First-principles data

1. bare Ru(0001) versus 4H-SiC(0001), with one H on each top Si atom, initial uptake of bis(ethylcyclopentadienyl)ruthenium after the inhibitor aniline (100 Pa; a full layer wherever it stays), precursor at 10 Pa: transition-state theory on optB88-vdW//r2SCAN+rVV10 (no better than guessing on published processes) (remark: r2SCAN+rVV10 missed its lab check on sticking probabilities; first steps on ideal surfaces, not a film's selectivity; this approach missed its lab check on selectivity; uptake on H-terminated SiC is rough; uptake on Ru(0001) may be too high) log10 of the uptake rate on Ru(0001) over that on H-terminated SiC (150 °C) 33.5, log10 of the uptake rate on Ru(0001) over that on H-terminated SiC (250 °C) 27.9, log10 of the uptake rate on Ru(0001) over that on H-terminated SiC (350 °C) 24.1